DFT results

## ordered W0.5Mo0.5TeS, 2D sheet
LAK results
remark: doubtful: it includes the strain energy of another functional's geometry
ΔE_mix vs. isostructural 2D WMoTe4 and 2D WMoS4: 15.28 meV per atom

## rhombohedral ordered Rb0.5K0.5Br0.5I0.5 (space group R3m, no. 160), Te_Br, 1 out of 7
vdW-DF-C09 results
net spin magnetization integrated over the cell: 1 Bohr magnetons
largest atomic spin magnetic moment: 0.799 Bohr magnetons

## HfCo2 (space group Fd-3m), neutral H interstitial, 24-atom cell, Hf-rich
PET-OMat-S (machine-learned potential) results
E_form: 0.2 eV

## TaVN2 (space group Imm2), (100) surface, 4.3 Å film
GGA-PBEsol results
DOS within ~0.2 eV of EF: 1.008 states/eV per atom

## pyrite-type NiS2 (space group Pa-3), (001) surface, 8.3 Å film
GGA-PBE results
DOS within ~0.2 eV of EF: 0.643 states/eV per atom

## Sr2ZrTiO6 (space group P4/m)
MACE-MPA-0+D3(BJ) (machine-learned potential) results
B0: 164 GPa

## monoclinic Na3BSe3 (space group C2/c, no. 15)
HSE06@PBE results
calculated band-gap energy: 3.0 eV

## orthorhombic NiCuCoRh (space group Pmm2, no. 25)
GGA-PBE results
a: 2.612 Å
cell parameter along the b axis: 4.202 Å
lattice constant c: 4.449 Å
mass density: 9.661 g/cc
average nearest-neighbor distance: 2.533 Å
average nearest-neighbor distance around Co (CN = 12): 2.584 Å

## orthorhombic ordered W0.75Mo0.25Se2 (space group Pmm2, no. 25), V_W⁰ (site 3 of 3), supercell size: 24 atoms
HSEsol results
remark: doubtful: the step to a band edge, which was taken from another method's bands, may not hold here
calculated maximum gap around the Fermi energy: 0.355 eV
calculated HOMO-LUMO energy gap ΔEHL: 0.015 eV

## AlN(10-10) surface, t_film = 13.5 Å
HSE06@PBE results
calculated minimum direct band gap: 4.029 eV
lab value: bulk AlN (hexagonal, P63mc): band gap = 6.0 eV

## NiGe, (010) surface slab, ~10 Å thick, outermost Ni replaced by Co
GGA-PBE results
average nearest-neighbor distance: 2.378 Å
separation of the outermost nuclei along the surface normal: 8.344 Å
nearest-neighbor distance between a substituted site and the rest of the film: 2.328 Å

## K2SBr3I3 (space group R3m)
GGA-PBEsol results
formation energy per atom: -0.9 eV per atom

## orthorhombic Si5C (space group Imm2, no. 44)
GGA-PBEsol results
DOS within ~0.2 eV of EF: 0.078 states/eV per atom

## orthorhombic TeO2(010) surface (space group P2_12_12_1, no. 19), t_film = 7.4 Å
GGA-PBE results
ionization potential (IP): 5.1 eV

## Al2PAs (space group P3m1), (11-20) surface, 11.8 Å film
GGA-PBEsol results
E_vac − E_CBM: 4.0 eV

## monoclinic ordered Zr0.5Ti0.5 (space group C2/m, no. 12)
WC results
DOS within ~0.4 eV of EF: 1.357 states/eV per atom

## zinc blende BiGa(110) surface (space group F-43m, no. 216), t_film = 17.9 Å
GGA-PBE results
remark: doubtful
DOS within ~0.2 eV of EF: 0.055 states/eV per atom

## cubic CdRbBr3 (space group Pm-3m, no. 221)
GGA-PBEsol results
B0: 30 GPa

## trigonal ordered In0.25Ga0.75Se0.5S0.5 (space group P3m1, no. 156), Al_In, 1 out of 4
PBE+D3(BJ) results
a: 3.730 Å
lattice constant c: 15.88 Å
⟨d⟩ from the doped site to its 4 NNs: 2.352 Å
per-atom volume change ΔV/V0: -1.238 %

## tetragonal GaTlTe2 (space group I4/mcm, no. 140), Cd_Ga, 1 out of 8
r²SCAN results
energy of substitution: 0.7 eV

## TiGe2O6 (space group C2), (001) surface, 11.6 Å film
LDA results
ionization potential (IP): 8.6 eV

## w-BN (space group P63mc), (10-10) surface, 6.6 Å film
HSE results
E_vac − E_CBM: 1.1 eV
lab value: BN (cubic, F-43m): electron affinity = -0.3 eV

## trigonal GaBP2(11-20) surface (space group P3m1, no. 156), t_film = 7.0 Å
GGA-PBEsol results
calculated band-gap energy: 0.9 eV

## Si(111) surface, d_slab = 9.4 Å, hydrogen termination
WC results
calculated band-gap energy: 1.1 eV
lab value: bulk Si (crystalline, Fd-3m): band gap = 1.1 eV